First-principles data

compound & theory & remark & common logarithm of the high-pressure limiting rate coefficient in cm³ molecule⁻¹ s⁻¹ at 100 °C & common logarithm of the high-pressure limiting rate coefficient in cm³ molecule⁻¹ s⁻¹ at 200 °C & common logarithm of the high-pressure limiting rate coefficient in cm³ molecule⁻¹ s⁻¹ at 300 °C & common logarithm of the high-pressure limiting rate coefficient in cm³ molecule⁻¹ s⁻¹ at 400 °C \\
\hline
gas-phase silylation reaction AlF3 + Si2H6 → Al(SiH3)F2 + SiH3F & transition-state theory with Eckart tunneling on PBE0-D3(BJ)//ωB97X-D3(BJ) & not checked against measurements & -23.2 & -21.2 & -19.9 & -18.9 \\